ordered DySI₀.₅Br₀.₅ (space group Pmm2, No. 25) was studied in r2SCAN+rVV10, where its first-neighbor distance r(Dy–S) equals 2.71 Å, its first-neighbor distance r(Dy–Br) equals 2.81 Å and its first-neighbor distance r(Dy–I) equals 3.02 Å. GdAtBr₂ (space group C2/m, No. 12) was studied in r2SCAN+rVV10, where its first-neighbor distance r(Gd–Br) equals 2.82 Å and its first-neighbor distance r(Gd–At) equals 3.14 Å. SrV₂O₅ (space group Pmmn, No. 59) was studied in r2SCAN+U, where its first-neighbor distance r(V–O) equals 1.65 Å and its first-neighbor distance r(Sr–O) equals 2.48 Å. Within r2SCAN+U+rVV10, nickel(II) selenite (NiSeO₃) (space group C2/m, No. 12) is found to have a first-neighbor distance r(Se–O) of 1.71 Å and a first-neighbor distance r(Ni–O) of 2.02 Å. Cu₂V₆O₁₅ (space group P1̄, No. 2) was studied in r²SCAN, where its first-neighbor distance r(V–O) equals 1.62 Å and its first-neighbor distance r(Cu–O) equals 1.83 Å. BaMg2O3 (space group Immm) was studied in r²SCAN, where its first-neighbor distance r(Mg–O) equals 2.02 Å and its first-neighbor distance r(Ba–O) equals 2.75 Å. cubic hafnium dioxide (space group Fm3̄m, No. 225) was studied in r²SCAN, where its first-neighbor distance r(Hf–O) equals 2.19 Å. Ag₃In(PO₄)₂ (space group C2/m, No. 12) was studied in r²SCAN, where its first-neighbor distance r(P–O) equals 1.52 Å, its first-neighbor distance r(In–O) equals 2.14 Å and its first-neighbor distance r(Ag–O) equals 2.20 Å.